First-principles data

PET-OMAD-S (machine-learned potential) run on tetragonal B₂Te₅ [I4/m, No. 87] finished: elastic tensor component C44 = 19.65 GPa, isotropic Poisson ratio (VRH) = 0.147, v_L (polycrystal) = 3.292 km s⁻¹, aggregate shear-wave velocity V_S = 2.117 km s⁻¹, θ_D^el = 235.3 K
PET-OMat-S (machine-learned potential) run on MnFe [Pm-3m] finished: compression modulus = 221 GPa
DFT (PBEsol) run on rhombohedral Ba₃O₉W₂ [R3̄c, No. 167], applied [11̄00]–[0001] shear of +2.25% finished: calculated lowest direct bandgap = 3.454 eV
GFN1-xTB (tight binding) run on tetragonal GeSn₃ [P4̄m2, No. 115], under biaxial strain of -0.8% in the (001) plane finished: strain energy E_s = 0.743 meV atom⁻¹, mean biaxial stress (tension positive) = -0.506 GPa